Computed values

Compound; Symmetry; Functional; Remark; Result
Sr5Nb4O15; P-3c1; DFT (r2SCAN); -; "elastic constant (C11) 255 GPa; elastic constant (C12) 105 GPa; elastic constant (C13) 77.4 GPa; elastic constant (C33) 185 GPa; elastic constant (C44) 62.2 GPa; elastic constant (C14) 17.3 GPa"
MgPdF6; P-31c; DFT (r2SCAN); -; "elastic constant (C11) 76.1 GPa; elastic constant (C12) 24.1 GPa; elastic constant (C13) 37.3 GPa; elastic constant (C33) 108 GPa; elastic constant (C44) 49.4 GPa; elastic constant (C15) -2.9 GPa"
Ni8GaAs2; Immm; DFT (r2SCAN); -; "elastic constant (C11) 264 GPa; elastic constant (C12) 172 GPa; elastic constant (C13) 155 GPa; elastic constant (C22) 246 GPa; elastic constant (C23) 153 GPa; elastic constant (C33) 250 GPa"
La6FeGe2S14; P3; DFT (r2SCAN); -; elastic constant (C15) 1.0 GPa
Hf2MoZn2; Cmmm; DFT (r2SCAN); -; "elastic constant (C44) 20.5 GPa; elastic constant (C55) 55.5 GPa; elastic constant (C66) 43.9 GPa"
HfTaC; Pnma; DFT (r2SCAN); -; "elastic constant (C11) 369 GPa; elastic constant (C12) 134 GPa; elastic constant (C13) 150 GPa; elastic constant (C22) 420 GPa; elastic constant (C23) 92.1 GPa; elastic constant (C33) 373 GPa"
Ge3N4; P31c; DFT (r2SCAN); -; "elastic constant (C11) 322 GPa; elastic constant (C12) 124 GPa; elastic constant (C13) 108 GPa; elastic constant (C33) 347 GPa; elastic constant (C44) 93.0 GPa; elastic constant (C15) -11.9 GPa"
Ca5Sb3O; I4/mcm; r2SCAN+rVV10; elastically unstable; "elastic constant (C11) 86.8 GPa; elastic constant (C12) 18.4 GPa; elastic constant (C13) 29.6 GPa; elastic constant (C33) 81.0 GPa; elastic constant (C44) 40.3 GPa; elastic constant (C66) -7.0 GPa"
MgMnGa4Se8; P-4; r2SCAN+rVV10; -; "elastic constant (C11) 58.1 GPa; elastic constant (C12) 26.7 GPa; elastic constant (C13) 35.4 GPa; elastic constant (C33) 60.4 GPa; elastic constant (C44) 33.4 GPa; elastic constant (C66) 27.1 GPa"
LaCrC2; Amm2; DFT (r2SCAN); -; "elastic constant (C44) 51.1 GPa; elastic constant (C55) 64.4 GPa; elastic constant (C66) 71.2 GPa"
Rb2BiWO4(PO4); Ibca; DFT (r2SCAN); -; "elastic constant (C11) 110 GPa; elastic constant (C12) 38.1 GPa; elastic constant (C13) 22.9 GPa; elastic constant (C22) 111 GPa; elastic constant (C23) 22.3 GPa; elastic constant (C33) 80.3 GPa"
Ca8PdSn2; C2/m; DFT (r2SCAN); -; "elastic constant (C44) 25.4 GPa; elastic constant (C55) 12.5 GPa; elastic constant (C66) 29.1 GPa; elastic constant (C15) -6.7 GPa; elastic constant (C25) 3.5 GPa; elastic constant (C35) -3.9 GPa"